Simulation summary

Mg4Pd9AuP4 [Cmmm], intermediate pair
functional: DFT-r2SCAN
minimum Au–Au separation: 4.048 Å

Ag10Au2AlSn3 [Pmm2], close pair
functional: DFT-r2SCAN
minimum Au–Au separation: 2.873 Å

Ag11AuSn4 [Pm], far configuration
functional: DFT-r2SCAN
minimum Au–Au separation: 5.146 Å

As14Au2Te19 [P1], far configuration
functional: r2SCAN+rVV10
minimum Au–Au separation: 4.924 Å